First-principles data

Calculations on C_O-H complex near the a-HfO2/a-InGa3Zn2O8 interface (z = 0.1 Å into amorphous HfO2, with z = 0 at interface 1) with HSE06 hybrid DFT (remark: one site in one model; one charge is only metastable; the glass itself may hold the carrier; this method missed its lab check) yield a (0/-1) charge transition level above the a-InGa3Zn2O8 VBM of 2.98 eV.

Calculations on oxygen-vacancy–sulfur complex near the interface of an amorphous Al2O3 film on amorphous InGa3Zn2O8 (z = 0.3 Å into amorphous InGa3Zn2O8, with z = 0 at interface 1) with TASK (remark: one site in one model; the glass itself may hold the carrier; the passivant doesn't stay bonded at the defect; includes a wider rearrangement of the stack; an unsure charge correction; its depth differs with its charge; the same calculation in HSE06 missed its lab check) yield a (+6/0) charge transition level above the a-InGa3Zn2O8 VBM of 0.90 eV.